PBEsol run on Hf/Ru(0001) (single adatom) (remark: the same calculation in r2SCAN+rVV10 missed its lab check on barriers) finished: ΔE_hop, easy direction = 0.386 eV